Computed values

formula & case & method & remark & energy relative to AbBcA BaAcB stacking [meV per unit cell] & interlayer spacing d (between the facing atomic planes) [Å] \\
\hline
bilayer of α-In2Se3-type In2Te3 (fourfold side down) midway between AbBcA BaAcB and AbBcA CbBaC stacking & anion positions in capital letters, lowest atomic plane first & optB86b-vdW & not checked against measurements; rough, as the gap is nearly or fully closed; a layer's own planes slip at some shifts, so it may keep its form only by symmetry; sensitive to the choice of valence shells & 26.86 & 3.292 \\